[r2SCAN+SOC] (100)-oriented SrPdSb surface (No. 109), 9.0 Å film: work function φ = 3.52 eV
[r²SCAN] (112̄0)-oriented PdAuSnSb surface (No. 156), 6.3 Å film: work function φ = 4.56 eV
[r²SCAN] (110)-oriented Ta₅Mo surface (No. 123), 9.2 Å film: work function φ = 4.83 eV
[HSE06] (010)-oriented RuRhPtAl₃ surface (No. 38), 4.2 Å film: work function φ = 4.86 eV
[HSE06] Nb3W2Mo4 (P-3m1), (10-10) surface, 15.5 Å film: work function φ = 3.89 eV
[r²SCAN] (110)-oriented HfZrAg surface (No. 107), 9.0 Å film: work function φ = 3.77 eV
[TM] PdPb₂, (100) thin film, about 14 Å thick: work function φ = 3.78 eV
[r2SCAN+SOC] (100)-oriented LaCuZnGa₂ surface (No. 119), 8.5 Å film: work function φ = 3.65 eV
[r2SCAN+SOC] (101)-oriented Nb₅Ga₃ surface (No. 140), 6.8 Å film: work function φ = 3.87 eV
[PBEsol] (101)-oriented CoNi₄Cu surface (No. 123), 9.6 Å film: work function φ = 4.70 eV
[HSE06] (112̄0)-oriented MgTi₅ surface (No. 187), 5.8 Å film: work function φ = 3.39 eV
[r2SCAN+SOC] (001)-oriented TaPt surface (No. 51), 14.9 Å film: work function φ = 4.06 eV